crystal, case, theory, remark, IAO atomic charge of silicon in the electronic ground state [e]
Si₃N₄ on polar-face Al₀.₂₅Ga₀.₇₅N, Si atom (bonded to 4 N at 1.68 to 1.89 Å; 3.3 Å from the defect's centre; 5.0 Å into the amorphous Si3N4 from the interface at the N face (000-1) of Al0.25Ga0.75N) at an N vacancy (charge +3; 3.7 Å into the amorphous Si3N4 from the interface at the N face (000-1) of Al0.25Ga0.75N) in a stack, HSE06, one small model of the interface; includes a wider rearrangement of the stack; atoms move off their sites; a bond of the stack has broken, 1.47
SiO2 on 4H-SiC(11-20), "Si atom (bonded to 2 O at 1.64 to 1.68 Å, 1 C at 1.94 Å and 1 Si at 2.52 Å; 1.5 Å from the defect's centre; 0.9 Å into the amorphous SiO2 from the interface) at an O vacancy (charge 0; 2.2 Å into the amorphous SiO2 from the interface) in a stack", HSE06, one small model of the interface, 1.15
Si4O5N2 on Si(001), Si atom (bonded to 2 O at 1.62 to 1.66 Å and 1 N at 1.73 Å; 1.4 Å from the defect's centre; 4.9 Å into the amorphous Si4O5N2 from the other interface) at an O vacancy (charge 0; 4.7 Å into the amorphous Si4O5N2 from the interface) in a stack, HSE06, one small model of the interface, 1.36
HfO₂/Si(001) interface, Si atom (bonded to 3 Si at 2.33 to 2.41 Å; 0.0 Å from the defect's centre; 0.7 Å into the Si from the interface) at a Si dangling bond (backed by three Si) (charge 0; spin moment 1 μB; 0.7 Å into the Si from the interface) in a stack, HSE06, one small model of the interface, -0.13
Si(001)/SiO₂/HfO₂ stack, Si atom (bonded to 3 O at 1.61 to 1.63 Å and 1 Si at 2.38 Å; 1.3 Å from the defect's centre; 2.3 Å into the amorphous SiO2 from the SiO2/HfO2 interface nearest the channel's upper face) at an O vacancy (charge 0; 2.1 Å into the amorphous SiO2 from the SiO2/HfO2 interface nearest the channel's upper face) in a stack, HSE06, one small model of the interface, 1.43
Si₃N₄ on polar-face GaN, Si atom (bonded to 4 N at 1.66 to 1.76 Å; 3.4 Å from the defect's centre; 3.3 Å into the amorphous Si3N4 from the interface at the N face (000-1) of GaN) at an N vacancy (charge -1; 4.0 Å into the amorphous Si3N4 from the interface at the N face (000-1) of GaN) in a stack, HSE06, one small model of the interface; a bond of the stack has broken, 1.46
Si(001)/SiO₂/Hf₀.₅Zr₀.₅O₂ stack, Si atom (bonded to 4 O at 1.60 to 1.68 Å; 4.1 Å from the defect's centre; 0.9 Å into the amorphous SiO2 from the SiO2/Hf0.5Zr0.5O2 interface nearest the channel's lower face) at interstitial H (charge +1; 1.2 Å into the amorphous SiO2 from the SiO2/Hf0.5Zr0.5O2 interface nearest the channel's lower face) in a stack, HSE06, one small model of the interface, 1.77
Si(001)/SiO₂/ZrO₂ stack, Si atom (bonded to 4 Si at 2.35 Å; 2.7 Å from the defect's centre; 7.1 Å into the Si from the Si/SiO2 interface at the channel's lower face) at interstitial H (charge -1; 7.4 Å into the Si from the Si/SiO2 interface at the channel's lower face) in a stack, HSE06, one small model of the interface, 0.00
SiO₂ with an underlying Si₃N₄ layer, Si atom (bonded to 4 O at 1.66 to 1.79 Å and 1 N at 1.71 Å; bonded to the added O; 0.2 Å into the amorphous SiO2 from the interface) at interstitial O (charge -2; 0.8 Å into the amorphous SiO2 from the interface) in a stack, HSE06, one small model of the interface; atoms move off their sites, 1.68
Si₃N₄/Si(001) interface, Si atom (bonded to 3 N at 1.64 to 1.69 Å; 2.8 Å from the defect's centre; 3.6 Å into the amorphous Si3N4 from the interface) at an N vacancy (charge +1; 3.2 Å into the amorphous Si3N4 from the interface) in a stack, HSE06, one small model of the interface, 1.53
Si(001) with an overlayer of SiO₂ (model 3), Si atom (bonded to 2 O at 1.62 to 1.65 Å and 2 Si at 2.31 to 2.32 Å; bonded to the added O; 2.5 Å into the Si from the interface) at a regular Si-Si bond with added O (charge 0; 1.5 Å into the Si from the interface) in a stack, HSE06, one small model of the interface, 1.05